With r2SCAN meta-GGA, we obtain for an O atom (bonded to 1 In and 2 Ga at 1.87 to 2.23 Å) in amorphous InGaO_x (In/Ga = 1/2) (sample 7, generated by quenching, no defect introduced) (remark: such values missed their lab check; a learned potential made the glass) a C_Q(¹⁷O) of 5.45 MHz and a η (EFG) of 0.60.
Calculations on the reaction Hhfac* → hfac* + H* on Al/Cu-terminated η2-CuAl(001) (axes b < c < a) (Hhfac: hexafluoroacetylacetone (enol), hfac: hexafluoroacetylacetonate) with optB88-vdW//rev-vdW-DF2 (remark: not checked against measurements) yield a reaction energy for separately adsorbed reactants and products of -0.48 eV.
Calculations on the HF-induced splitting of the Si–N bond in a water-solvated silicon nitride cluster (Si(NH₂)₃-NH₂) (cluster-continuum, 1 added explicit waters, etchant at 1 M, addition–elimination via an adduct) with ωB97M-V/C-PCM//B3LYP-D4 (remark: this method missed its lab check; the change with temperature is unreliable; ωB97M-V's Si-N barriers are far below those from measured etch rates) yield a log10 of the reaction rate per bond in 1/s from the Eyring equation at 80 °C with 1 M etchant of 8.5.
Calculations on a zinc substitutional on tin (ZnSn) in rutile stannic oxide (charge -1, spin 1/2, about Cs symmetry, nucleus: Sn with 6 O at 2.01 to 2.08 Å, 4.69 Å from the atom with the most spin) with DD-PBE0 on HSE06 geometries (remark: the isotropic part lacks core polarization) yield an isotropic ¹¹⁹Sn hyperfine coupling constant A_iso of 15.9 MHz and a ¹¹⁹Sn dipolar hyperfine coupling T (A∥ = a_iso + 2T) of 0.36 MHz.
Calculations on an ordered monolayer of the alcohol C8H18O (R-OH → RO* + ½ H2, R = octyl) on clean Rh(111) (coverage 5.36 molecules nm⁻², 1 per surface cell) with BEEF-vdW on rev-vdW-DF2 geometries (remark: this kind of calculation missed its lab check; such changes were mostly too negative) yield a work function shift relative to the uncoated surface of -1.45 eV.
With r2SCAN+rVV10//rev-vdW-DF2, we obtain for the transfer of one hydrogen atom from AlH(CH₃)₂* to the surface, leaving Al(CH₃)₂*, on Al/Rh-terminated RhAl(110) with Rh preadsorbed at an areal density of 15.8 nm⁻² (supercell area of 1.01 nm²) (remark: this method puts whole depositions too far uphill; a bond is so stretched that an adsorbate may be little more than its pieces; a pose with a barely broken bond is lower; an adsorbed state may be short-lived; it may split as it lands) a reaction energy for separately adsorbed reactants and products of 0.14 eV.
With transition-state theory on RPBE//r2SCAN+rVV10, we obtain for the reaction Bi(CH3)3(g) → Bi(CH3)2* + CH3* (dissociative adsorption; Bi(CH3)2 goes to the In atom and CH3 to the P atom) at the two atoms of one dimer (bare In and bare P) on clean InP(001)-(2×4), heterodimer-terminated (cell area 2.77 nm²) (remark: r2SCAN+rVV10 missed its lab check on barriers) a log10 reaction rate (s⁻¹ per free site, from the gas, 1 Torr, 400 °C) of -13.6, a log10 reaction rate (s⁻¹ per free site, from the gas, 1 Torr, 550 °C) of -10.8 and a log10 reaction rate (s⁻¹ per free site, from the gas, 1 Torr, 700 °C) of -8.8.
Calculations on the acid-hydrolysis transition state for the Mo-O bond of MoO₂(OH)-OMoO₂OH (MoO₃ cluster) with H₃O⁺ in water (no further explicit waters, etchant at 1 mol/L, hydrolysis; at this point: Mo-O breaks) with ωB97M-V/SMD//B3LYP-D4 yield a Wiberg bond index (WBI) for the Mo-O bond to the departing group of 0.05, an intrinsic atomic orbital partial charge on the central molybdenum atom of 1.97 e and an IAO atomic charge on the departing O atom of -0.61 e.
Calculations on SiH₃N(CH₃)₂ on EtCp-covered Ni/Si-terminated NiSi(111) (1.9 EtCp per nm²) (supercell area of 1.54 nm²) with rev-vdW-DF2 yield a minimum adsorbate–surface N–Si distance of 2.06 angstrom, a longest carbon-nitrogen bond length in the adsorbate of 1.50 angstrom, a r(N–Si) within the adsorbate of 1.84 angstrom and a longest silicon-hydrogen bond length in the adsorbate of 1.50 angstrom.
Calculations on a calcium substitutional on yttrium adjacent to a silicon substitutional on yttrium (CaY–SiY) in cubic yttrium(III) oxide (Ia-3) (global-minimum configuration found for each charge state) with HSE06 hybrid DFT (remark: the supercell may bias an open shell's anisotropy; not checked against measurements) yield a lowest principal value of the force dipole tensor at defect charge q = +1, Fermi level at the top of the valence band (positive when it dilates the crystal) of -10.2 eV, a middle eigenvalue of the elastic dipole tensor, charge state +1, EF at the valence band maximum (positive for lattice expansion) of -7.6 eV and a maximum eigenvalue of the elastic dipole tensor Pij for q = +1 and EF = E_VBM (positive = expansive) of -4.7 eV.
Calculations on an O atom (bonded to 1 In and 2 Ga; 3.18 Å from the defect) at an O vacancy (charge +2; the missing O was bonded to 2 In and 1 Ga; nearest metals Ga at 2.1 Å, In at 2.5 Å, In at 2.7 Å, In at 3.1 Å and In at 3.2 Å) in amorphous InGaO_x (In/Ga = 3/1) with r2SCAN meta-GGA (remark: not checked against measurements; a learned potential made the glass; without the cell's charged background, about 0.2 eV higher per unit of positive charge; with the core hole its sign may differ) yield an initial-state contribution to the O 1s binding energy shift from the average over O atoms in the defect-free film of -0.03 eV and a ΔEB(O 1s, initial state) with respect to the same site in the defect-free cell of 0.12 eV.
With optB86b-vdW on r2SCAN geometries, we obtain for aluminum vacancy hopping in Al₃Ru₂ (I4/mmm) (self-diffusion, chemical potentials bounded by the elemental phases or spontaneous vacancy formation, competing compounds not considered) (remark: the same calculation in r2SCAN missed its lab check; an upper bound; diffusion in real samples may be far faster) a Q with thermal equilibrium vacancies (Ru-rich limit) of 2.64 eV and a Q with thermal equilibrium vacancies (Al-rich limit) of 3.75 eV.
With r2SCAN+rVV10, we obtain for AlMe2(OiPr) adsorbed on bare TiN(111), ending in Ti (associative (non-dissociative) adsorption at 1.08 nm⁻²) (remark: the program warned about an electronic state; the slab's magnetism is unchecked; the slab's magnetism is probably much exaggerated; at best metastable, as a reacted form is lower in r2SCAN+rVV10) an energy cost of deforming the surface to its adsorbed geometry of 0.15 eV, a distortion energy of the adsorbate, E_dist,ads of 3.07 eV, an interaction energy of adsorbate and substrate frozen in their adsorbed geometries of -6.16 eV and an E_ads,nl (nonlocal dispersion part of the adsorption energy) of -0.61 eV.
Calculations on an aluminum substitutional on lead (AlPb) in PbZrO₃ (lead zirconium oxide) (Pbam) (at the 4h position with 8 O nearest neighbours, average bond length 2.73 Å) with r2SCAN with HSE06 band edges (remark: the host's gap is unsure; the carriers probably lie mostly on the host's atoms; this method missed its lab check) yield a trap level Et − Ev (1+/1-) of 3.33 eV and a trap depth Ec − Et (1+/1-) of 0.52 eV.
With r2SCAN+rVV10//rev-vdW-DF2, we obtain for the splitting of surface-bound MoO₂Cl₂ into adsorbed MoOCl₂ and one oxygen adatom on the silicon-terminated (110) face of Mo₃Si precovered with 7.4 chlorine atoms per square nanometer (supercell area of 1.35 nm²) (remark: the same calculation in rev-vdW-DF2 missed its lab check on clean surfaces' barriers; the layer rearranges into a higher form than its reference, and a lower one may exist) an activation energy from the adsorbed reactant of 0.37 eV and a difference in gas-referenced transition-state energy between the covered and clean surfaces (covered − clean) of 1.56 eV.
Calculations on an O atom (bonded to 1 Ga and 2 Zn; 3.45 Å from the defect) at interstitial H (charge -1; as H on metal; nearest metals Zn at 1.6 Å, Zn at 1.7 Å, Zn at 2.0 Å, Zn at 2.7 Å and Zn at 3.4 Å) in amorphous GaZnO_x (Ga/Zn = 1/2) with r2SCAN meta-GGA (remark: not checked against measurements; a learned potential made the glass; usually not the lowest form at this charge; without the cell's charged background, about 0.2 eV higher per unit of positive charge; with the core hole its sign may differ) yield an initial-state contribution to the O 1s binding energy shift from the average over O atoms in the defect-free film of -0.41 eV and a ΔEB(O 1s, initial state) with respect to the same site in the defect-free cell of -0.12 eV.
With RPBE ΔSCF on r2SCAN+rVV10 geometries, we obtain for a surface Co atom (bonded to H and 9 Co; level with the adsorbate-free surface's top heavy atom; one of 2 alike) beside the adsorbed product of the step NMe2* → MeN=CH2* + H* (earlier: NMe2 is adsorbed alone) on clean Co(0001) (adsorbed at an areal density of 1.19/nm²) (remark: its lab check passed, but had no case like this; the product may have lower forms; about the mean of a spin-split line) a ΔEB(Co 2p3/2) relative to the substrate line of -0.11 eV.
With PW6B95-D3(BJ)//ωB97X-D3(BJ), we obtain for the formation of Sb(N(CH₃)₂)2(SiH₃) and HN(CH₃)₂ from Sb(N(CH₃)₂)3 and SiH₄ in the gas phase (remark: not checked against measurements) a ΔH_rxn at 298 K of -0.5 kJ mol⁻¹.
Calculations on an In atom (bonded to 6 O; 3.66 Å from the defect) at an O vacancy with one H 2.9 Å away (charge -1; as H on metal; the missing O was bonded to 2 In, 1 Ga and 1 Zn; the metals nearest to the vacant site are Ga at 1.4 Å, In at 2.0 Å, In at 2.2 Å, Zn at 2.4 Å and Ga at 3.2 Å) in amorphous In-Ga-Zn oxide (In:Ga:Zn = 3:1:1) with r2SCAN meta-GGA (remark: not checked against measurements; a learned potential made the glass; the structure isn't a minimum in HSE06; it may ionize in a larger cell; metals trap two of the electrons, and in HSE06 such forms are almost never as stable as charge +1; without the cell's charged background, about 0.2 eV higher per unit of positive charge; with the core hole its sign may differ) yield an initial-state contribution to the In 1s binding energy shift from the average over In atoms in the defect-free film of -0.22 eV and a ΔEB(In 1s, initial state) with respect to the same site in the defect-free cell of 0.01 eV.
Calculations on an O atom (bonded to 3 Ga at 1.88 to 2.00 Å) in amorphous Ga-Zn oxide (Ga:Zn = 5:1) (defect-free, quenched sample 8) with HSE06 on r2SCAN geometries (remark: such values missed their lab check; a learned potential made the glass) yield a C_Q(¹⁷O) of 5.02 MHz.
Calculations on TiSi₂ (titanium disilicide) (Fddd) (C54 phase with b < a < c, strained uniaxially along the (010) normal, no lateral cell relaxation) with r2SCAN meta-GGA (remark: past the first instability in r2SCAN) yield a Cauchy stress at 18% tensile strain of 29.5 GPa, a Cauchy stress at 19.4% tensile strain of 29.6 GPa, a Cauchy stress at 21% tensile strain of 29.5 GPa and a Cauchy stress at 24% tensile strain of 28.5 GPa.
With PBEsol on HSE06 geometries, we obtain for Mg on Si's site next to vanadium (V, which isn't a vacancy) on Si's site in 4H-SiC (P63mc) (4H polytype, charge 0, spin 1/2, on the hexagonal site of Si and the quasi-cubic site of Si, about C1 symmetry, nucleus: V with 4 C at 1.82 to 1.94 Å, part of the defect, 4.98 Å from the atom with the most spin) a Voronoi atomic spin population ρ of 0.003 electrons.
With r2SCAN+rVV10, we obtain for a C atom (bonded to H and 2 C, and to 3 Ta of the surface; one of 2 alike) of intact adsorbed HfCp(NMe2)3 on clean Ta(110) (adsorbed at an areal density of 0.81/nm²) (remark: partly dissociated, with a bond stretched by over 18%) an interatomic distance between bonded C and H atoms of 1.10 angstrom, a minimum C–C bond length of 1.49 angstrom, an upper end of the C–C bond-length range of 1.55 angstrom, a closest C–Ta contact distance to the surface of 2.34 angstrom, a d_max(C–Ta_surf) of 2.63 angstrom and a height h above the top non-H atom of the adsorbate-free slab of 1.8 angstrom.
With r2SCAN+rVV10, we obtain for the reaction Si-O + H2S → Si-SH + H-O of one molecule with one Si-O bond in fluorosilicate glass (SiOF) with 7% F (modelled as Si36F8O68) (at one 1.63 Å bond picked for a low product, with the attacked Si bonded to 4 O, and the leaving O to 2 Si at an angle of 128° to the bond) (remark: this method missed its lab check on reaction energies; the glass is a bond-switching model) an E(product) − E(empty glass) − E(free molecule) of 0.10 eV.
Calculations on MoO₂I₂* → MoOI₂* + O* on Mo(321) precovered with 5.4 Si/nm² (supercell area of 1.11 nm²) with RPBE//rev-vdW-DF2 yield an apparent activation barrier, referenced to the gas-phase reactant of -1.89 eV and a difference in gas-referenced transition-state energy between the covered and clean surfaces (covered − clean) of 2.83 eV.
With r2SCAN meta-GGA, we obtain for polar Pca2₁ HfO₂ with cation-site fractions of 6.25% Y and 6.25% P (cell and ions relaxed to zero stress, single Hf₂₈Y₂P₂O₆₄ SQS cell, single-domain state, 1 along the long axis, 3 along P measured from the fluorite phase) (remark: not checked against measurements) an e33 of -1.52 C/m², an e31 of -1.38 C/m², an e32 of -1.60 C/m², an e15 of -0.05 C/m² and an e24 of 0.28 C/m².
With HSE06//r2SCAN+rVV10, we obtain for the removal of one surface atom as TiCl4(g) on initially bare tetragonal SrTiO3(001), SrO-ended, after replacing 7.4 O per nm² by 2 Cl each (1.21 nm² cell) (remark: not checked against measurements; a rebuilt layer, which a real surface needn't reach; an upper bound) an energy of removal at the most favourable site found, using surface ligands where any are needed of 3.98 eV.
Calculations on InGaZnO4 (R3m) with Mn on 11.1% of the Zn sites (1.4×10²¹ cm⁻³) (crystal with Ga and Zn in separate layers, periodic array of neutral dopants, at the undoped r2SCAN lattice, no spin-orbit coupling) with TASK on r2SCAN geometries (remark: not checked against measurements; one dopant per cell can't show mixed charge states) yield a number of free carriers per dopant atom in the host bands of 0.00.
Calculations on the vapor-phase conversion of RuOF₄ and BCl₃ into RuOClF₃ and BCl₂F by exchange of ligands with CCSD(T)//ωB97X-D3(BJ) (remark: not checked against measurements) yield a ΔH_rxn at 298 K of -106.0 kJ mol⁻¹.
Calculations on an O atom (bonded to 2 In and 2 Zn; 2.91 Å from the defect) at an O vacancy (charge +2; the missing O was bonded to 4 Zn; nearest metals Zn at 2.5 Å, Zn at 2.6 Å, Zn at 2.6 Å, Zn at 2.9 Å and Zn at 3.0 Å) in a-In–Ga–Zn–O with cation ratio In:Ga:Zn = 5:1:6 with LAK on r2SCAN geometries (remark: such values missed their lab check; a learned potential made the glass) yield a C_Q(¹⁷O) of -1.54 MHz.
With optB88-vdW//rev-vdW-DF2, we obtain for adsorbed Co(CH₃N(CH₂)CH₂CH₂N(CH₃)CH₃) fragment on the mixed Co–Si-terminated (110) facet of CoSi₂ (remark: the same calculation in rev-vdW-DF2 missed its lab check) a formation energy taking Co(s), CH₄(g), NH₃(g) and H₂(g) as the reference states of 3.91 eV.
With PBEsol on r2SCAN+rVV10 geometries, we obtain for a free-standing (111) film of 6 cation layers cut from monoclinic (P21/c) ZrO2 (bare, doped with 2 Gd for Zr and 1 O vacancy per 49 Å² cell, dopants in the outermost cation layer) (remark: the same calculation in r2SCAN+rVV10 missed its lab check) an energy of segregation from the middle of the film (negative if exothermic) of -0.880 eV per Gd.